## Ga3As2Sb in I-4m2
LDA results
lowest optical phonon at the zone centre (negative if imaginary): 54.85 cm⁻¹